Simulation summary

LDA (VWN) predicts that hafnium tungsten vanadium carbide (Hf₂W₃VC₆) (space group P3m1) has a density of states within about 0.4 eV of the Fermi level of 0.409 states/eV per atom. r2SCAN+SOC gives eta-Sn₄Au (space group Ccce) a density of states within about 0.4 eV of the Fermi level of 0.400 states/eV per atom. DFT (PBEsol) predicts that yttrium hafnium zirconium antimonide (Y₄Hf₃ZrSb₄) (space group C2/m) has a density of states within about 0.4 eV of the Fermi level of 0.904 states/eV per atom. MS2 predicts that Sn₂Si₄GeC (space group Cmm2) has a density of states within about 0.4 eV of the Fermi level of 0.116 states/eV per atom. rev-vdW-DF2 gives Hf6CNO (space group P312) a density of states within about 0.4 eV of the Fermi level of 0.693 states/eV per atom and an energy of mixing from Hf6N2O and Hf6C2O in the P-31m structure of -2.119 meV/atom. HSE06 hybrid DFT predicts that BaAu₂GaIn intermetallic (space group F222) has a density of states within about 0.4 eV of the Fermi level of 0.475 states/eV per atom. r2SCAN meta-GGA predicts that TiZr₃Se₂Te₆ (space group P2/m) (+2% biaxial (001) strain at constant perpendicular cell length) has a density of states within about 0.4 eV of the Fermi level of 0.299 states/eV per atom. r2SCAN meta-GGA predicts that CrPt5 (space group P4/mmm) has a density of states within about 0.4 eV of the Fermi level of 1.123 states/eV per atom, a spin polarisation near the Fermi level of 29.69 % and a largest spin moment on one atom of 2.953 μB. DFT (PBEsol) gives Mn6AlGa2Si3 (space group Immm) a density of states within about 0.4 eV of the Fermi level of 0.631 states/eV per atom, a spin polarisation near the Fermi level of -43.10 %, a shear modulus (Hill average) of 70.31 GPa, a Young's modulus (Hill average) of 186.2 GPa, a highest zone-centre vibration of the computed cell of 373.6 cm⁻¹ and a largest spin moment on one atom of 2.025 μB. HSE06 hybrid DFT gives mercury lead tin telluride (HgPb₂Sn₃Te₆) (space group C2/m) a density of states within about 0.4 eV of the Fermi level of 0.231 states/eV per atom. DFT (PBEsol) gives hafnium tin selenide (Hf₃SnSe₈) (space group P2) a density of states within about 0.4 eV of the Fermi level of 0.238 states/eV per atom. r2SCAN meta-GGA predicts that Ni₃PdIn₈ intermetallic (space group Pm3̄m) (remark: doubtful) has a density of states within about 0.4 eV of the Fermi level of 0.382 states/eV per atom. HSE06 hybrid DFT gives ordered Ta₂.₅Nb₀.₅Si (space group P4̄m2) a density of states within about 0.4 eV of the Fermi level of 0.756 states/eV per atom and a highest zone-centre vibration of the computed cell of 267.6 cm⁻¹. r2SCAN+rVV10 gives YInSc2Te2 (space group P4mm) a density of states within about 0.4 eV of the Fermi level of 0.823 states/eV per atom. WC gives Au5Sn (space group R32) a density of states within about 0.4 eV of the Fermi level of 0.285 states/eV per atom. HSE06 hybrid DFT gives Ca₆Mg₃AgAu₂ intermetallic (space group Cmmm) a density of states within about 0.4 eV of the Fermi level of 0.630 states/eV per atom and an energy of mixing from Ca2MgAu and Ca2MgAg in the P4/mmm structure of -0.295 meV/atom.